Simulation summary

TiIrAu [C2/m], (100) surface, 13.1 Å film; PET-OMAD-S (machine-learned potential); γ_surf 1.94 J m⁻²
NbPt6Sn [P4/mmm], neutral Pt on the Nb site, periodic cell with 32 atoms; HSE12s; density of states within about 0.4 eV of the Fermi energy 0.369 states/eV per atom